First-principles data

monoclinic barium neptunium chloride (Ba2NpCl8) (space group C2/m)
functional: HSE06
theoretical band gap: 2.76 eV

tetragonal Er4Si2O7S3 (space group I4_1/amd)
functional: HSE06
remark: 4f levels left out
theoretical band gap: 3.64 eV